DFT results

At the r²SCAN level, the neutral V_Zn defect (site 2 of 3) in Zn₄Au₃Ba₂Ge (space group P4̄m2) (30-atom host supercell, chemical potentials taken from the elemental phases) shows a defect formation energy of 0.58 eV.
According to DFT-LDA, a neutral Ga vacancy (site 4 of 6) in InGa6As3Sb4 (space group Imm2) (28-atom cell, from the pure elements) (remark: doubtful: it includes the strain energy of another functional's geometry) has a defect formation energy of 3.23 eV.
According to r²SCAN, the neutral V_Ga defect (8-fold site) in Ga₄Au₆Sr (space group P6̄m2) (33-atom host supercell, chemical potentials taken from the elemental phases) has a defect formation energy of 0.97 eV.
At the DFT-LDA level, the neutral V_As defect (next to 2 Al and 2 Ga) in AlGa₃As₂Sb₂ (space group C2) (48-atom host supercell, chemical potentials taken from the elemental phases) (remark: doubtful: it includes the strain energy of another functional's geometry) shows a defect formation energy of 3.31 eV.
According to r²SCAN, the neutral V_Y defect (6-fold site) in Y₃Se₂ (space group R3̄m) (35-site supercell, μ_Y at the Y-rich limit) has a defect formation energy of 1.62 eV.
At the r²SCAN level, the neutral Nᵢ defect in PdNb₈ (space group I4/mmm) (27-site supercell, μ_Pd at the Pd-rich limit) shows a defect formation energy of -2.17 eV.
At the HSE level, the neutral Pᵢ defect in Ir₅Y₂P₂ (space group P4/mmm) (36-atom host supercell, chemical potentials taken from the elemental phases) (remark: doubtful: it includes the strain energy of another functional's geometry) shows a defect formation energy of 3.23 eV.
According to HSE06+D3(BJ), the neutral Se_Mo defect (site 1 of 3) in Mo₃NbS₄Se₄ (space group Pmm2) (24-atom host supercell, chemical potentials taken from the elemental phases) (remark: doubtful: it includes the strain energy of another functional's geometry) has a defect formation energy of 5.66 eV.